PBEsol ΔSCF on r2SCAN+rVV10 geometries run on amorphous InGaZnO4 with 6.9 OH per nm², N atom (bonded to 2 C and Si) of intact adsorbed SiH(NMe2)3, coverage 0.86 per nm² (remark: its lab check passed, but had no case like this; one small patch, and a learned potential made the glass; the surface is metastable, as it has a lower form; at best metastable, as a reacted form is lower) finished: N 1s core-level binding energy (CLBE, from the surface's pre-adsorption vacuum level, aligned to one measured peak) = 402.85 eV
rev-vdW-DF2 run on Si(001)-2×1 with adsorbed H on all spectator sites, band of the wag of BH2 bonded to two Si (one mode per cell) at the reacting site after the step B2H6(g) → BH3* + BH3(g) (at the two atoms of one dimer (bare Si and bare Si)), 2.4 nm² surface cell (remark: not checked against measurements; the product may have lower forms) finished: out-of-plane IR intensity per cell = 1.9 km/mol
DD-PBE0 on HSE06 geometries run on alpha-quartz O₂Si, (Al_Si + F_O) complex, charge -1, spin 1/2, about C1 symmetry, nucleus: Al with 3 O at 1.71 to 1.73 Å and 1 F at 1.76 Å, part of the defect, 2.97 Å from the atom with the most spin (remark: this charge is never the stable one) finished: e²qQ/h of ²⁷Al = 7.69 MHz, site spin magnetisation (Voronoi-cell integration) = 0.043 electrons
harmonic transition-state theory on r2SCAN+rVV10//rev-vdW-DF2 run on H₂* + F* → HF* + H* on Mo(110) (10.7 F/nm² precoverage), supercell area of 1.12 nm² (remark: the same calculation in rev-vdW-DF2 missed its lab check on clean surfaces' barriers; an adsorbed state may be short-lived; the layer has a lower arrangement that the search missed) finished: log10(k_rev/s⁻¹) at 300 °C, per site at unit coverages = 8.1
ωB97M-V//r2SCAN+rVV10 run on HF adsorbed at the fluorinated (-111) face of monoclinic HfO₂, 18.3 F per square nanometre, molecularly adsorbed at 0.76 per nm² (remark: not checked against measurements; the surface is metastable, as it has a lower form; a bond of the surface opens) finished: adsorption energy, negative when adsorption is favourable = -0.73 eV
transition-state theory on optB88-vdW//r2SCAN+rVV10 run on clean (0001) facet of Ru, reaction Hf(NMe2)4 → C8H23HfN4* + H* (by C-H scission; Hf(NMe2)4 = tetrakis(dimethylamido)hafnium) at a full inhibitor layer of chlorotrimethylsilane (bound by SiMe3Cl → SiC3H8Cl* + ½ H2; 1.9 per nm²), less one molecule per cell,, at a gas pressure of 10 Pa, in a 1.57 nm² simulation cell (remark: not checked against measurements; the inhibitors move aside, over an unknown barrier; the reference layer relaxed to a lower form; with estimated vibrations) finished: log10 of the site-normalized net reaction rate in s⁻¹ at 150 °C, with competing channels neglected = 4.1, log10 of the site-normalized net reaction rate in s⁻¹ at 250 °C, with competing channels neglected = 4.1, log10 of the site-normalized net reaction rate in s⁻¹ at 350 °C, with competing channels neglected = 4.0